Computed values

* a-InGaZnO4 at a low density of 4.75 g/cm³, In atom (neighbours O at 2.03, 2.12 and 2.16 Å; H at 1.71 Å; nearest metal Zn at 3.03 Å; 1.71 Å from the defect) at an O vacancy holding two H (charge +2; as one H on metal and a hydroxyl; the missing O was bonded to 2 In and 1 Zn; nearest metals In at 2.0 Å, Zn at 2.5 Å, Zn at 2.8 Å, Zn at 3.7 Å and Ga at 4.0 Å): DFT-r2SCAN (remark: not checked against measurements; a learned potential made the glass; includes a lasting rearrangement of the glass; without the cell's charged background, about 0.2 eV higher per unit of positive charge; with the core hole its sign may differ) initial-state In 1s binding energy relative to the average for indium in the defect-free film 0.26 eV, initial-state contribution to the In 1s binding energy shift, referenced to the same atom with no defect present -0.07 eV